First-principles data

dissociative electron attachment to gas-phase Ni(OAc)2 producing Ni(OAc)⁻ and OAc | PBE0-D3(BJ)//ωB97X-D3(BJ) (remark: not checked against measurements; a ground state's spin is unsure) | 0 K thermochemical threshold energy 3.24 eV
an adatom of Se on free-standing monolayer GeSe (puckered) | r²SCAN+rVV10 + spin-orbit coupling (remark: one charge is never the lowest in HSE06 (negative U); an unsure charge correction; such values missed their lab check) | (−/2−) level relative to the valence band maximum 1.44 eV | (−/2−) level's depth below the conduction band minimum 0.12 eV | defect level ε(-1/-2) with respect to the vacuum level -3.53 eV
reaction Co(Me-amd)2(g) + 2/3 Si3H8(g) → CoSi2(s) + HMe-amd(g) + CH3NCNCH3(g) + 1/2 C2H4(g) + 8/3 H2(g), HMe-amd: N,N'-dimethylacetamidine, Me-amd: N,N'-dimethylacetamidinate | r²SCAN+rVV10//rev-vdW-DF2 (remark: this method missed its lab check, putting depositions too far uphill) | ΔE_el for the reaction -1.14 eV | reaction Gibbs energy at 200 °C with all gaseous species at partial pressures of 1 bar -3.19 eV | reaction Gibbs energy at 300 °C with all gaseous species at partial pressures of 1 bar -3.58 eV | reaction Gibbs energy at 400 °C with all gaseous species at partial pressures of 1 bar -3.97 eV
amorphous mixed oxide of indium, gallium and zinc in the atomic proportions 2:1:2, O atom (bonded to 1 In, 1 Ga and 1 Zn; 3.21 Å from the defect) at an O vacancy holding one H (charge +1; as H on metal; the missing O was bonded to 1 In, 1 Ga and 1 Zn; nearest metals Ga at 1.8 Å, Zn at 1.9 Å, In at 2.2 Å, In at 3.5 Å and Ga at 3.5 Å) | r2SCAN meta-GGA (remark: such values missed their lab check; a learned potential made the glass) | electric quadrupole coupling constant C_Q of the O-17 nucleus 4.12 MHz | electric-field-gradient (EFG) asymmetry η 0.85
adsorbed SiH2Cl2 on Cu(111) | rev-vdW-DF2 | d_min(Si–Cu), adsorbate Si to surface Cu 2.36 Å | d_min(H–Cu), adsorbate H to surface Cu 1.65 Å | d(Cl–Si) in the adsorbate 2.08 Å | d(Si–H) in the adsorbate 1.65 Å
(Y, F) co-substituted perovskite CaTiO3 (1 Y on Ti sites and 1 F on O sites per 8 formula units), lowest-energy configuration found, zero stress, space group P1, pseudocubic axes with a ≤ b ≤ c | DFT-LDA (remark: not checked against measurements; the cell is polar, so this may be a frozen ferroelectric's response; includes local shifts around the defects) | ionic polarization P_ion (nominal charges) 7.5 μC cm⁻²
SiHCl3* → SiCl3* + H* on O-precovered Co/Si-terminated CoSi(100) (7.7 O/nm²), cell cross-section 1.17 nm^2 | harmonic transition-state theory on RPBE//rev-vdW-DF2 (remark: the layer has a lower arrangement that the search missed; the surface itself rearranges; counts from the reactant's rearranged layer; the barrier may be too low, as DFT didn't follow the whole path) | log10 γ (reaction probability per gas-phase collision with the surface, no blocking by the layer, 300 °C) -11.8
AlN, Sc_Al | r2SCAN meta-GGA | closest scandium–nitrogen distance, charge state +1 2.02 Å | Sc dopant offset from the lattice site at q = +1 0.12 Å | closest scandium–nitrogen distance, charge state 0 2.05 Å | Sc dopant offset from the lattice site at q = 0 0.06 Å
initially bare InP(110), after adsorbing 0.7 HBr per nm², reaction HBr(g) → HBr(surface, split or whole), 1.47 nm² cell | rev-vdW-DF2//r²SCAN+rVV10 (remark: r2SCAN+rVV10 missed its lab check on metals) | mean differential reaction energy over the range from zero to this coverage -1.56 eV
amorphous gallium-zinc oxide (1:1 Ga:Zn), O atom (bonded to 1 Ga and 2 Zn; 3.81 Å from the defect) at interstitial H (charge -1; as a hydroxyl; nearest metals Ga at 2.5 Å, Ga at 2.5 Å, Zn at 2.5 Å, Zn at 2.6 Å and Zn at 2.8 Å) | r2SCAN meta-GGA (remark: not checked against measurements; a learned potential made the glass; metals trap two of the electrons, and in HSE06 such forms are almost never as stable as charge +1; without the cell's charged background, about 0.2 eV higher per unit of positive charge; with the core hole its sign may differ) | initial-state contribution to the O 1s binding energy shift from the average over O atoms in the defect-free film -0.57 eV | initial-state O 1s core-level shift (CLS) from the same atom's binding energy in the pristine structure -0.20 eV
HfO2(-111) (monoclinic, hydroxylated, 2.3 terminal OH nm⁻² + 2.3 bridging OH nm⁻²), C atom (in C5HF6O2; bonded to 3 F and C; one of 2 alike) of reacted hexafluoroacetylacetone (enol) (split into C5HF6O2 (on Hf) and H (on O)), areal coverage of 0.76 per square nanometer | HSE06 ΔSCF on r²SCAN+rVV10 geometries (remark: its lab check passed, but had no case like this; other products may be lower) | binding energy E_b of the carbon 1s level with respect to the vacuum level of the surface without adsorbates (calibrated to one measured line) 297.85 eV
amorphous InGaZnO4 of low density (4.75 g/cm³), Zn atom (bonded to 4 O; 3.42 Å from the defect) at interstitial H (charge +1; as a hydroxyl; nearest metals Ga at 2.6 Å, In at 2.8 Å, Ga at 2.9 Å, Zn at 3.0 Å and Zn at 3.4 Å) | r2SCAN meta-GGA (remark: such values missed their lab check; a learned potential made the glass; the sign means little, as η is near 1) | ⁶⁷Zn quadrupolar coupling constant C_Q 7.6 MHz | electric-field-gradient (EFG) asymmetry η 0.90
the third transition state in the aqueous cleavage of the Si-O bond of SiF3-OB(OH)2 (a cluster model of borosilicate glass) by HF with H3O⁺, 3 further explicit waters, etchant at 1 mol/L, its parts already together, associative path; at this point: Si-O breaks | B3LYP-D4/C-PCM | internuclear distance of the scissile Si–O bond to the leaving group 2.994 Å | imaginary frequency magnitude 61 cm⁻¹
NiAs-type PtBi in P63/mmc, averaged over orientations, single crystal with fully diffuse surfaces | RPBE + a Boltzmann size-effect model (remark: not checked against measurements; its bulk resistivity comes from a calculation that missed its lab check) | thin-film resistivity at 295 K and 5 nm thickness 22.9 uOhm cm | thin-film resistivity at 295 K and 10 nm thickness 17.8 uOhm cm | thin-film resistivity at 295 K and 20 nm thickness 15.2 uOhm cm | thin-film resistivity at 295 K and 50 nm thickness 13.6 uOhm cm
monoclinic ZrO2(010) between TiN(001) electrodes, Zr atom (bonded to 6 O at 2.05 to 2.21 Å; 3.5 Å into the monoclinic ZrO2(010) from the electrode's outer plane) in a stack | r²SCAN ΔSCF (remark: atoms' shifts narrowly missed their lab check; one small model of the interface; the stack has a lower, rebuilt form; the stack's own moments are left out; a final state screened by an electron from the metal, up to 1 eV under the poorly screened one; the oxide's binding energies are probably too high) | Fermi-referenced Zr 3d binding energy of the solid minus the vacuum-referenced value for ZrF4 gas -9.07 eV
MoOCl2 on Si-terminated Mo5Si3(110) | rev-vdW-DF2 | ΔZPE of adsorption 0.05 eV | q_Bader(ads) -1.65 e | adsorption-induced work function change at a coverage of one adsorbate per 1.01 nm² -0.02 eV | ω_max of the adsorbate (harmonic) 638 cm⁻¹
Al(CH3)/Ir(111), cell cross-section 1.03 nm^2 | RPBE//rev-vdW-DF2 (remark: not checked against measurements; a forced packing, past saturation) | E_form per adsorbate (mean, 11.6 nm⁻², reference states Al(s), CH4(g), H2(g)) 0.06 eV
Si-terminated TiSi(210) (lattice constants b < c < a) with adsorbed SiBr2I | RPBE//rev-vdW-DF2 (remark: the same calculation in rev-vdW-DF2 missed its lab check; some starts fell apart, so it may be short-lived) | formation energy relative to HBr(g), SiH4(g), HI(g) and H2(g) -2.84 eV
BN in F-43m, vacancy of B next to a vacancy of N, charge +1, spin 1/2, about Cs symmetry, nucleus: B with 4 N at 1.52 to 1.58 Å, 1.52 Å from the atom with the most spin, mean of 2 alike | PBEsol on HSE06 geometries | ¹¹B Fermi contact term A_iso -11.5 MHz | A_dip(¹¹B) (A∥ = A_iso + 2A_dip) 2.33 MHz | ¹¹B quadrupolar coupling constant C_Q -0.69 MHz | Voronoi spin population of the atom 0.001 electrons
non-crystalline TiO2 with 4.1 surface OH groups per square nanometer, reaction [C2H3O2]* + TiCl4 → Cl* + [C2H3O2]TiCl3* at a full inhibitor layer of acetic acid (bound by AcOH + OH* → C2H3O2* + H2O; 4.1 per nm²), less one molecule per cell,, cell footprint 1.46 nm², gas pressure set to 10 Pa | transition-state theory on rev-vdW-DF2//r²SCAN+rVV10 (remark: not checked against measurements; one patch of a glass that a learned potential made; with estimated vibrations) | log10 of the first-order rate constant for reaction of the adsorbed species, in s⁻¹, at 250 °C 2.2
gas-phase dissociative ionization e⁻ + SbMe2(NCO) → SbMe(NCO) + CH3⁺ + 2 e⁻ | ωB97M-V//ωB97X-D3(BJ) (remark: not checked against measurements) | 0 K thermochemical threshold energy 12.26 eV
hexagonal MoP in No. 187, freestanding 0.8-nm-thick (0001)-oriented thin film, 5-atomic-layer slab, Mo termination on both surfaces, ordered H overlayer adsorbed on the upper one at a coverage of 5.5 atoms/nm², 300 K, current ∥ [1-100] | r2SCAN meta-GGA (remark: not checked against measurements; magnetic here, unlike the bulk, perhaps spuriously; functionals differ widely on its moments) | Sharvin conductance per width G_Sh/W at a Fermi-level offset of -0.2 eV 7.79 G₀/nm | Sharvin conductance per width G_Sh/W at a Fermi-level offset of -0.1 eV 6.48 G₀/nm | Sharvin conductance per width G_Sh/W at a Fermi-level offset of +0.1 eV 6.65 G₀/nm | Sharvin conductance per width G_Sh/W at a Fermi-level offset of +0.2 eV 6.23 G₀/nm
gas-phase reaction SnH3(NHMe) → SnH2 + MeNH2 | PBE0-D3(BJ) (remark: not checked against measurements) | Δ‡H at 298 K (one step) 181.9 kJ mol⁻¹ | ΔS^‡ for one step at 298 K, 1 bar -2 J/(mol K)
gas-phase dissociation MeCpH⁺ → MeCp⁺ + H, parent molecule: 1-methylcyclopentadiene | ωB97M-V//ωB97X-D3(BJ) (remark: not checked against measurements; a ground state's spin is unsure) | reaction energy for dissociation at 0 K 3.53 eV